DFT results

At the DFT (PBEsol) level, the (100) face of Hf₂Pd in I4/mmm (8.2-Å-thick slab) shows a γ_surf of 2.28 J/m^2. According to PBE+D3(BJ), the (010) face of ordered Sb₂Se₁.₅Te₁.₅ in C2/m (6.2-Å-thick slab) (remark: doubtful: it includes the strain energy of another functional's geometry) has a γ_surf of 0.71 J/m^2. At the PET-OMat-S (machine-learned potential) level, the (001) surface of In in I4/mmm (9.1 Å film) shows a γ_surf of 0.37 J/m^2. When In (I4/mmm) is measured, the mean surface energy is 0.674 J/m² (high temperature, near melting point). At the rev-vdW-DF2 level, the (112̄0) face of LaY in R3m (5.5-Å-thick slab) (remark: doubtful: it includes the strain energy of another functional's geometry) shows a γ_surf of 1.05 J/m^2.